DFT results

Calculations on a self-trapped hole (STH) in C7H6N4Zn (space group No. 15) with r2SCAN+rVV10 yield a stabilisation energy of the self-trapped state of 0.19 eV, a height of the level above the top of the valence band of 0.52 eV and a structural distortion energy ΔE_dist of 0.33 eV.
Calculations on a small electron polaron in Al5C3N (space group No. 194) with DFT-r2SCAN (remark: no self-trapped carrier was found) yield a stabilisation energy of the self-trapped state of 0.00 eV.
With r2SCAN+rVV10, we obtain for a self-trapped hole (STH) in C6H3N2SBr (space group No. 2) (remark: no self-trapped carrier was found) a stabilisation energy of the self-trapped state of 0.00 eV.
With DFT-r2SCAN, we obtain for a small electron polaron in parawollastonite (CaSiO3) (space group No. 14) (remark: no self-trapped carrier was found) a stabilisation energy of the self-trapped state of 0.00 eV.
With r2SCAN+rVV10, we obtain for a small electron polaron in Ba2InSbSe5 (space group No. 36) (remark: By its imaginary polar vibration the perfect crystal would distort at 0 K, and these numbers are for the undistorted form; no self-trapped carrier was found) a stabilisation energy of the self-trapped state of 0.00 eV.
With DFT-r2SCAN, we obtain for a self-trapped hole (STH) in Cu2CdGeSe2S2 (space group No. 42) (remark: no self-trapped carrier was found) a stabilisation energy of the self-trapped state of 0.00 eV.
Calculations on a small electron polaron in T-YNbO4 with DFT-r2SCAN yield a stabilisation energy of the self-trapped state of 0.70 eV, a depth of the level below the bottom of the conduction band of 1.64 eV, a structural distortion energy ΔE_dist of 0.94 eV and a hopping activation energy Ea of 0.27 eV.
Calculations on a self-trapped hole (STH) in ordered Ge0.75Si0.25O2 (space group No. 154) with DFT-r2SCAN yield a stabilisation energy of the self-trapped state of 0.81 eV, a height of the level above the top of the valence band of 2.07 eV, a structural distortion energy ΔE_dist of 1.26 eV and a hopping activation energy Ea of 0.38 eV.
Calculations on a self-trapped hole in Ba2ZrS4 (space group I4/mmm) with r2SCAN+rVV10 (remark: The perfect crystal gains by a distortion that a defect or a carrier set off in another calculation, so it is probably unstable at 0 K, and these numbers are for the undistorted form) yield a stabilisation energy of the self-trapped state of 0.03 eV, a height of the level above the top of the valence band of 0.90 eV, a structural distortion energy ΔE_dist of 0.77 eV and a hopping activation energy Ea of 0.03 eV.
Calculations on a small electron polaron in AgBi4F13 (space group No. 82) with DFT-r2SCAN yield a stabilisation energy of the self-trapped state of 1.21 eV, a depth of the level below the bottom of the conduction band of 3.61 eV, a structural distortion energy ΔE_dist of 2.40 eV and a hopping activation energy Ea of 0.81 eV.
Calculations on a small electron polaron in ScNbO4 (space group No. 30) with DFT-r2SCAN yield a stabilisation energy of the self-trapped state of 0.51 eV, a depth of the level below the bottom of the conduction band of 1.30 eV, a structural distortion energy ΔE_dist of 0.79 eV and a hopping activation energy Ea of 0.11 eV.
Calculations on a self-trapped hole in In3AsSe6 (space group P-1) with r2SCAN+rVV10 (remark: no self-trapped carrier was found) yield a stabilisation energy of the self-trapped state of 0.00 eV.
Calculations on a small electron polaron in HgCd2SeS2 (space group No. 36) with r2SCAN+rVV10 (remark: no self-trapped carrier was found) yield a stabilisation energy of the self-trapped state of 0.00 eV.
With r2SCAN+rVV10, we obtain for a self-trapped hole in La3Cu3Bi4 (space group I-43d) (remark: no self-trapped carrier was found) a stabilisation energy of the self-trapped state of 0.00 eV.
Calculations on a small electron polaron in La4Zr3O12 (space group No. 1) with DFT-r2SCAN yield a stabilisation energy of the self-trapped state of 0.66 eV, a depth of the level below the bottom of the conduction band of 2.33 eV and a structural distortion energy ΔE_dist of 1.67 eV.
With DFT-r2SCAN, we obtain for a small electron polaron in Ba2ZnF6 (space group No. 139) a stabilisation energy of the self-trapped state of 1.12 eV, a depth of the level below the bottom of the conduction band of 4.07 eV, a structural distortion energy ΔE_dist of 2.87 eV and a hopping activation energy Ea of 0.84 eV.
With DFT-r2SCAN, we obtain for a self-trapped hole (STH) in dolomite CaMg(CO3)2 a stabilisation energy of the self-trapped state of 1.05 eV, a height of the level above the top of the valence band of 2.27 eV, a structural distortion energy ΔE_dist of 1.22 eV and a hopping activation energy Ea of 0.30 eV.
With DFT-r2SCAN, we obtain for a self-trapped electron in NaCaSiO3(OH) (space group P21) (remark: no self-trapped carrier was found) a stabilisation energy of the self-trapped state of 0.00 eV.
Calculations on a small electron polaron in Ga2GeTe (space group No. 122) with r2SCAN+rVV10 (remark: no self-trapped carrier was found) yield a stabilisation energy of the self-trapped state of 0.00 eV.
With DFT-r2SCAN, we obtain for a self-trapped electron in SrCa3O4 (space group Pm-3m) (remark: no self-trapped carrier was found) a stabilisation energy of the self-trapped state of 0.00 eV.
With r2SCAN+rVV10, we obtain for a self-trapped hole (STH) in half-Heusler LaPdBi (remark: no self-trapped carrier was found) a stabilisation energy of the self-trapped state of 0.00 eV.
With DFT-r2SCAN, we obtain for a small electron polaron in SrBi2O6 (space group No. 162) (remark: no self-trapped carrier was found) a stabilisation energy of the self-trapped state of 0.00 eV.
With DFT-r2SCAN, we obtain for a small electron polaron in RbLaW2O8 (space group No. 12) a stabilisation energy of the self-trapped state of 0.73 eV, a depth of the level below the bottom of the conduction band of 1.76 eV, a structural distortion energy ΔE_dist of 1.03 eV and a hopping activation energy Ea of 0.33 eV.
Calculations on a small electron polaron in Ta2Pt3Se8 (space group No. 55) with DFT-r2SCAN (remark: no self-trapped carrier was found) yield a stabilisation energy of the self-trapped state of 0.00 eV.